{"compound": "orthorhombic SrBr2·H2O", "space_group": "Pnma", "method": "HSE06", "theoretical band gap [eV]": 5.62}
{"compound": "orthorhombic NaP5", "space_group": "Pnma", "method": "diffusion Monte Carlo on cohesion (with LDA's fixed nodes)", "cohesive energy by diffusion Monte Carlo [eV per atom]": 3.18}